Simulation summary

## orthorhombic As4La2NiPd3 [C222]
r2SCAN results
average bond length from Pd to its 4 closest atoms: 2.540 Å

## trigonal STeZn2 [P3m1]
HSE06 results
computed electronic band gap: 1.18 eV
experiment: ZnS0.5Te0.5 (alloy): band gap 2.36 eV

## tetragonal CoGa5Hf [P4/mmm]
PBEsol results
electronic DOS in a window of about ±0.2 eV centered on the Fermi energy: 0.356 states/eV per atom

## tetragonal MgTi [P4/nmm]
HSE06 results
minimum optical phonon frequency ω_min at the Γ point (imaginary modes negative): 129.9 cm⁻¹

## orthorhombic Al2In3P4Sb [Imm2], +1.6% uniaxial strain along [100], other dimensions held
HSE06 results
minimum optical phonon frequency ω_min at the Γ point (imaginary modes negative): 48.41 cm⁻¹

## cubic S2Sn [Fd-3m]
r2SCAN+D3(BJ) results
cell volume per atom: 23.1 Å³/atom

## Ba2AsCl [R-3m]
PBEsol results
electron band mass: 0.43 m_0

## orthorhombic AgCaLaSeTe2 [Cmcm]
HISS+SOC results
computed electronic band gap: 1.57 eV

## NaInTe2 [C2]
r2SCAN results
formation energy from the elements: -0.73 eV/atom

## monoclinic ClCsLiO2 [Cm]
r2SCAN results
electronic DOS in a window of about ±0.2 eV centered on the Fermi energy: 0.865 states/eV per atom

## AgAlO2 [Pna21]
HSE06 results
computed electronic band gap: 2.40 eV
experiment: band gap 2.95 eV (orthorhombic β)

## orthorhombic AgAl3CuPt [Pmm2]
r2SCAN+SOC results
electronic DOS in a window of about ±0.2 eV centered on the Fermi energy: 0.373 states/eV per atom

## Sr2AsI [R-3m], +1.5% uniaxial strain along [1-100]
CHGNet 0.3.0+D3(BJ) (machine-learned potential) results
cell volume per atom: 33.9 Å³/atom

## rhombohedral InLaNi2 [R-3m]
optB88-vdW results
formation energy from the elements: -0.40 eV/atom

## monoclinic Ge2InO7Y [C2]
MS1 results
orientationally averaged effective hole mass (harmonic average): 1.430 m_0

## rhombohedral Al3AsGaSb3 [R3m], -1.5% uniaxial strain along [1-100]
r2SCAN results
average lateral strain: 0.362 %